Simulation summary

## monoclinic Be₂I₃Br (P2₁, No. 4)
r²SCAN+rVV10 results
K0: 17 GPa

## orthorhombic RbTe (Pbam, No. 55)
r²SCAN+rVV10 results
K0: 17 GPa

## Ca6GaSiN2 (P4/mmm)
DFT-r2SCAN results
K0: 58 GPa

## cubic Zn₃PtS₄ (Pm3̄m, No. 221)
DFT-r2SCAN results
K0: 114 GPa